Calculated properties

Formula  Symmetry  Theory  Result
Hf4Sn2N3 (hafnium tin nitride)  P-3m1, No. 164  DFT-r2SCAN  mass density 11.98 g/cc; energy above the convex hull of competing phases 99 meV/atom; cohesive energy of the solid 6.42 eV/atom; Fermi-level density of states 0.37 per eV per atom
Al5Cr2V5O18 (aluminum chromium vanadium oxide)  P-3, No. 147  DFT-HSE06  max. atomic moment 2.44 μB; magnetisation μ_0M 0.00 T; magnetic energy difference ΔE = E_other − E_FM (lowest-energy other order) -35 meV per magnetic atom
Hg2Br3F  C2/m, No. 12  r²SCAN+rVV10  mass density 6.18 g/cc; energy above the convex hull of competing phases 31 meV/atom; cohesive energy of the solid 1.93 eV/atom
BaHf12S8 (barium hafnium sulfide)  P21/m, No. 11  DFT-r2SCAN  net magnetic moment μ 0.0 Bohr magnetons per atom